SrGeAs2 (space group I-42d) by r2SCAN+rVV10 -> formation energy per atom -0.7 eV atom⁻¹
MoNiRu (space group Cmcm) by r²SCAN -> formation energy per atom 0.0 eV atom⁻¹
Y3Rh2Cu (space group P-3m1) by r²SCAN -> formation energy per atom -0.7 eV atom⁻¹
In3CrF6 (space group Fm-3m) by r2SCAN+U -> formation energy per atom -2.3 eV atom⁻¹
Mn4Pt15Al (space group P4/mmm) by r²SCAN -> formation energy per atom -0.6 eV atom⁻¹
Li4Sm3HoSe8 (space group R-3m) by r²SCAN -> formation energy per atom -1.9 eV atom⁻¹
RaAlH5 (space group Pna21) by r²SCAN -> formation energy per atom -0.4 eV atom⁻¹
NaLiGa2Si4O12 (space group C2) by r²SCAN -> formation energy per atom -2.7 eV atom⁻¹
BiAuBr6 (space group P-1) by r2SCAN+rVV10 -> formation energy per atom -0.5 eV atom⁻¹
ordered Ba0.5Ca0.5Ag2 (space group P6/mmm) by r²SCAN -> formation energy per atom -0.3 eV atom⁻¹
Pd2Pt3Cu (space group C2/c) by r²SCAN -> formation energy per atom -0.1 eV atom⁻¹
Cs4Rb2BiAs (space group P-6m2) by r2SCAN+rVV10 -> formation energy per atom -0.5 eV atom⁻¹